| crystal | symmetry | system | theory | result |
|---|---|---|---|---|
| Ni₂Al₃ | No. 164 | vacancy-assisted potassium migration, occupying the Al lattice site, associated with a missing Al atom | DFT-r2SCAN | q_Bader(K) at the transition state 0.59 e; local magnetic moment on K in the transition state 0 μ_B; transition-state relaxation volume 8.2 Å3; minimum K-Al distance at the transition state 2.70 Å; minimum K-Ni distance at the transition state 2.80 Å |
| Al₃Sc (scandium trialuminide) | No. 221 | vacancy-assisted potassium migration, occupying the Al lattice site, associated with a missing Al atom | DFT-r2SCAN | q_Bader(K) at the transition state 0.47 e; local magnetic moment on K in the transition state 0 μ_B; transition-state relaxation volume 23.0 Å3; minimum K-Sc distance at the transition state 2.93 Å; minimum K-Al distance at the transition state 2.98 Å |
| OsAl | No. 221 | vacancy-assisted potassium migration, occupying the Os lattice site, associated with a missing Os atom | DFT-r2SCAN | net atomic charge of K from Bader analysis, lowest-energy state 0.48 e; magnetic moment of the potassium atom in the minimum-energy configuration 0 μ_B; relaxation volume Ω_rel of the lowest-energy state 12.7 Å3; minimum K-Al distance in the ground state 2.68 Å; minimum K-Os distance in the ground state 3.06 Å |